Simulation summary

Formula  Method  Remark  Segregation energy from the same defect in bulk TiN (negative if bound) [eV]
diffusion of the interstitial Cu along the Σ13 (320)[001] symmetric tilt grain boundary in rock-salt TiN  r2SCAN meta-GGA  not checked against measurements  -6.74